DFT results

When a freestanding anatase (I41/amd) TiO<sub>2</sub> (101) slab with 6 cation layers (p(2×1), clean surfaces, 1 Zr on Ti sites per 39 Å², dopants one cation layer below the surface) is calculated with PBEsol on r2SCAN+rVV10 geometries (remark: not checked against measurements), the solution energy (taking up monoclinic ZrO2 and giving off rutile TiO2) is 0.538 eV per Zr and the dopant-induced shift in the vacuum-level step ΔE<sub>vac</sub> (dopant side minus far side) is 0.08 eV.